Simulation summary

| Compound | Symmetry | Theory | States at the Fermi level per eV per atom of its element (Ti 3d) | States at the Fermi level per eV per atom of its element (Rh 4d) | States at the Fermi level per eV per atom of its element (Pd 4d) | States at the Fermi level per eV per atom of its element (Cu 3d) | States at the Fermi level per eV per atom of its element (Al 3p) |
|---|---|---|---|---|---|---|---|
| Ti₂RhPdCu₂Al₂ | P4̄m2 | DFT-r2SCAN | 1.45 | 0.44 | 0.18 | 0.26 | 0.36 |